Formula & Space group & Case & Method & Remark & net spin moment [μB/atom] \\
\hline
Ta2Co6B & Fm-3m & (111) face, 8.5 Å film & r2SCAN & - & 0.34 \\
VMnCoSi & F-43m & (110) surface, 4.0 Å film & LDA+SOC & - & 0.04 \\
CeCuOS & P4/nmm & - & r2SCAN & - & 0.25 \\
WMn2Ga & Fm-3m & (110) face, 4.1 Å film & r2SCAN & - & 1.32 \\
HfFeGe & I4/mmm & - & BEEF-vdW & - & 0.70 \\
D019 MoCo3 & P63/mmc & - & r2SCAN & - & 0.37 \\
TlMnVCl6 & P312 & (11-20) face, 12.6 Å film & PBEsol & - & 0.78 \\
Fe2NiGa & I4/mmm & (100) face, 3.5 Å film & BEEF-vdW & - & 1.39 \\
Pu2Ni2Sn & P4/mbm & - & r2SCAN & not the ground state & 2.04 \\
FeCo3Pd2 & P-3m1 & (10-10) face, 4.5 Å film & PBEsol & - & 1.49 \\
Ti2ZrMoTe8 & P2/m & 2D form, 1 layer & r2SCAN & not the ground state & 0.20 \\
Sr2RhCuO6 & - & thin (100)-oriented layer, about 10 Å thick & r2SCAN & - & 0.30 \\